First-principles data

Calculations on In3PAsSb (Imm2) with DFT-PBE yield a formation enthalpy of -0.17 eV atom⁻¹.